DFT results

With HSE06, we obtain for KTaO₃ [Cmmm] a calculated VBM–CBM gap of 3.57 eV. Experiment gives KTaO3 (perovskite, Pm-3m) a band gap of 3.5 eV.
Calculations on ordered Hf₀.₂₅Zr₀.₂₅Ti₀.₅PdCuIn [I-42m] with PET-OMat-S (machine-learned potential) yield a shear modulus (VRH average) of 34.91 GPa, a Young's modulus (Voigt–Reuss–Hill average) of 95.93 GPa, a C11 of 144.5 GPa, a C12 of 117.5 GPa, a C13 of 117.7 GPa and a C33 of 145.3 GPa.
With HSE06, we obtain for Ir₅Al₆ [Immm] a calculated VBM–CBM gap of 0.00 eV.
Calculations on Sr₃As₂ [R-3c] with PET-OMat-S (machine-learned potential) yield a ΔEf of -1.09 eV per atom. In experiments on Sr3As2 (phase not stated), the formation enthalpy is -147.3 kcal/mol, or -1.278 eV/atom (298 K).